crystal  space group  case  theory  remark  total spin moment per cell [μB]  largest local magnetic moment (spin contribution) [μB]
Bi₂Ge₃O₉  P6₃/m  bismuth-site rhenium, 1 in 4  LDA  -  2  1.582
MgVO₃  Cmcm  magnesium-site germanium, 1 in 8  LDA  -  8  1.141
MnSbS₂Br  C2/m  manganese-site chromium (next to 4 Br and 2 S), 16.7% Cr  PBEsol  doubtful: the moment doesn't fit the electron count, so bands are partly filled on this k-mesh  28.71  4.301
ScGeSb₃Te₇  P3m1  antimony-site silicon (site 3 of 3), 1 in 9  LDA  doubtful  0.012  0.001
platinum monosulfide  P4₂/m  platinum-site iridium (site 1 of 3), 1 in 16  PBEsol  doubtful: the moment doesn't fit the electron count, so bands are partly filled on this k-mesh  0.662  0.281
Fr3LuF6  I4/m  neutral Lu interstitial, 30-atom cell  N12  doubtful: the moment doesn't fit the electron count, so bands are partly filled on this k-mesh  0.556  0.033
wurtzite indium(III) phosphide  -  indium-site manganese, 1 in 18  vdW-DF2  -  4  3.811
gamma-lithium orthothiophosphate  -  sulfur-site iodine (site 2 of 3), 1 in 16  r2SCAN  -  1  0.265